* Pt(SO4)2 (C2/m), electrons: r²SCAN + SOC 600 K Seebeck coefficient when doped to 1e+18 carriers per cubic centimeter -741 uV/K, 600 K Seebeck coefficient when doped to 1e+19 carriers per cubic centimeter -543 uV/K, 600 K Seebeck coefficient when doped to 1e+20 carriers per cubic centimeter -346 uV/K, 600 K Seebeck coefficient when doped to 1e+21 carriers per cubic centimeter -159 uV/K
* LaYCu2O2Se2 (#99), CB electrons: HSE06 + SOC 600 K Seebeck coefficient when doped to 1e+18 carriers per cubic centimeter -444 uV/K, 600 K Seebeck coefficient when doped to 1e+19 carriers per cubic centimeter -252 uV/K, 600 K Seebeck coefficient when doped to 1e+20 carriers per cubic centimeter -105 uV/K
* monoclinic InVO4 (C2/m), electrons: r²SCAN + SOC 600 K Seebeck coefficient when doped to 1e+18 carriers per cubic centimeter -730 uV/K, 600 K Seebeck coefficient when doped to 1e+19 carriers per cubic centimeter -532 uV/K, 600 K Seebeck coefficient when doped to 1e+20 carriers per cubic centimeter -333 uV/K, 600 K Seebeck coefficient when doped to 1e+21 carriers per cubic centimeter -133 uV/K
* Ge4Se3S (#31), CB electrons: r²SCAN + SOC (remark: The undoped crystal's own electrons and holes change the coefficient by 10 μV/K or more up to 10¹⁸ per cm³ at 900 K, and the second set's often at heavier doping and lower temperature too. Those values hang on the gap, and on giving electrons and holes the same relaxation time. r2SCAN usually makes a gap too narrow. HSE06 gives these bands a gap of 1.11 eV) 600 K Seebeck coefficient when doped to 1e+18 carriers per cubic centimeter -632 uV/K, 600 K Seebeck coefficient when doped to 1e+19 carriers per cubic centimeter -436 uV/K, 600 K Seebeck coefficient when doped to 1e+20 carriers per cubic centimeter -252 uV/K, 600 K Seebeck coefficient when doped to 1e+21 carriers per cubic centimeter -110 uV/K
* BiSe2 (#12), free holes: r²SCAN + SOC (remark: The undoped crystal's own electrons and holes change the coefficient by 10 μV/K or more up to 10¹⁹ per cm³ at 600 K and up to 10²⁰ at 900 K, and the second set's often at heavier doping and lower temperature too. Those values, of which some even have their sign reversed, hang on the gap, and on giving electrons and holes the same relaxation time. r2SCAN usually makes a gap too narrow. HSE06 gives these bands a gap of 0.45 eV) 600 K Seebeck coefficient when doped to 1e+18 carriers per cubic centimeter 19 uV/K, 600 K Seebeck coefficient when doped to 1e+19 carriers per cubic centimeter 373 uV/K, 600 K Seebeck coefficient when doped to 1e+20 carriers per cubic centimeter 260 uV/K, 600 K Seebeck coefficient when doped to 1e+21 carriers per cubic centimeter 99 uV/K
* Ca2LaAgSe4 (#10), free holes: r²SCAN + SOC (remark: The undoped crystal's own electrons and holes change the coefficient by 10 μV/K or more up to 10¹⁸ per cm³ at 900 K, and the second set's often at heavier doping and lower temperature too. Those values hang on the gap, and on giving electrons and holes the same relaxation time. r2SCAN usually makes a gap too narrow. HSE06 gives these bands a gap of 1.75 eV) 600 K Seebeck coefficient when doped to 1e+18 carriers per cubic centimeter 727 uV/K, 600 K Seebeck coefficient when doped to 1e+19 carriers per cubic centimeter 529 uV/K, 600 K Seebeck coefficient when doped to 1e+20 carriers per cubic centimeter 334 uV/K, 600 K Seebeck coefficient when doped to 1e+21 carriers per cubic centimeter 158 uV/K
* LiHSO4 (P21/c), holes: HSE06 + SOC (remark: The holes are so heavy that they may hop rather than move in bands, which the calculation assumes) 600 K Seebeck coefficient when doped to 1e+18 carriers per cubic centimeter 862 uV/K, 600 K Seebeck coefficient when doped to 1e+19 carriers per cubic centimeter 664 uV/K, 600 K Seebeck coefficient when doped to 1e+20 carriers per cubic centimeter 466 uV/K, 600 K Seebeck coefficient when doped to 1e+21 carriers per cubic centimeter 268 uV/K
* CaMgP2O7 (P-1), electrons: HSE06 + SOC 600 K Seebeck coefficient when doped to 1e+18 carriers per cubic centimeter -493 uV/K, 600 K Seebeck coefficient when doped to 1e+19 carriers per cubic centimeter -298 uV/K, 600 K Seebeck coefficient when doped to 1e+20 carriers per cubic centimeter -123 uV/K
* Sn7GeO16 (#71), free holes: r²SCAN + SOC 600 K Seebeck coefficient when doped to 1e+18 carriers per cubic centimeter 642 uV/K, 600 K Seebeck coefficient when doped to 1e+19 carriers per cubic centimeter 444 uV/K, 600 K Seebeck coefficient when doped to 1e+20 carriers per cubic centimeter 251 uV/K, 600 K Seebeck coefficient when doped to 1e+21 carriers per cubic centimeter 85 uV/K
* Y3Mg2Sb3O14 (#166), free holes: HSE06 + SOC 600 K Seebeck coefficient when doped to 1e+18 carriers per cubic centimeter 785 uV/K, 600 K Seebeck coefficient when doped to 1e+19 carriers per cubic centimeter 587 uV/K, 600 K Seebeck coefficient when doped to 1e+20 carriers per cubic centimeter 388 uV/K, 600 K Seebeck coefficient when doped to 1e+21 carriers per cubic centimeter 192 uV/K
* InPSe3S (P1), holes: r²SCAN + SOC 600 K Seebeck coefficient when doped to 1e+18 carriers per cubic centimeter 630 uV/K, 600 K Seebeck coefficient when doped to 1e+19 carriers per cubic centimeter 434 uV/K, 600 K Seebeck coefficient when doped to 1e+20 carriers per cubic centimeter 257 uV/K, 600 K Seebeck coefficient when doped to 1e+21 carriers per cubic centimeter 138 uV/K
* CuAu-type InGaAs2, free holes: r²SCAN + SOC (remark: The undoped crystal's own electrons and holes change the coefficient by 10 μV/K or more up to 10¹⁸ per cm³ at 600 K and up to 10¹⁹ at 900 K, and the second set's often at heavier doping and lower temperature too. Those values, of which some even have their sign reversed, hang on the gap, and on giving electrons and holes the same relaxation time. r2SCAN usually makes a gap too narrow. HSE06 gives these bands a gap of 0.59 eV) 600 K Seebeck coefficient when doped to 1e+18 carriers per cubic centimeter 215 uV/K, 600 K Seebeck coefficient when doped to 1e+19 carriers per cubic centimeter 342 uV/K, 600 K Seebeck coefficient when doped to 1e+20 carriers per cubic centimeter 181 uV/K, 600 K Seebeck coefficient when doped to 1e+21 carriers per cubic centimeter 74 uV/K
* Cu2MgSiTe3S (#8), CB electrons: HSE06 + SOC 600 K Seebeck coefficient when doped to 1e+18 carriers per cubic centimeter -508 uV/K, 600 K Seebeck coefficient when doped to 1e+19 carriers per cubic centimeter -314 uV/K, 600 K Seebeck coefficient when doped to 1e+20 carriers per cubic centimeter -148 uV/K, 600 K Seebeck coefficient when doped to 1e+21 carriers per cubic centimeter -78 uV/K
* Ag2HgSiSe3S (#8), free holes: HSE06 + SOC 600 K Seebeck coefficient when doped to 1e+18 carriers per cubic centimeter 635 uV/K, 600 K Seebeck coefficient when doped to 1e+19 carriers per cubic centimeter 438 uV/K, 600 K Seebeck coefficient when doped to 1e+20 carriers per cubic centimeter 251 uV/K, 600 K Seebeck coefficient when doped to 1e+21 carriers per cubic centimeter 106 uV/K
* cubic Ca2Sn (Fm-3m), holes: r²SCAN + SOC (remark: The undoped crystal's own electrons and holes change the coefficient by 10 μV/K or more up to 10¹⁸ per cm³ at 600 K and up to 10²⁰ at 900 K, and the second set's often at heavier doping and lower temperature too. Those values, of which some even have their sign reversed, hang on the gap, and on giving electrons and holes the same relaxation time. r2SCAN usually makes a gap too narrow. HSE06 gives these bands a gap of 0.93 eV) 600 K Seebeck coefficient when doped to 1e+18 carriers per cubic centimeter 601 uV/K, 600 K Seebeck coefficient when doped to 1e+19 carriers per cubic centimeter 641 uV/K, 600 K Seebeck coefficient when doped to 1e+20 carriers per cubic centimeter 447 uV/K, 600 K Seebeck coefficient when doped to 1e+21 carriers per cubic centimeter 258 uV/K
* Ba2YGaTe5 (#36), CB electrons: HSE06 + SOC 600 K Seebeck coefficient when doped to 1e+18 carriers per cubic centimeter -469 uV/K, 600 K Seebeck coefficient when doped to 1e+19 carriers per cubic centimeter -277 uV/K, 600 K Seebeck coefficient when doped to 1e+20 carriers per cubic centimeter -113 uV/K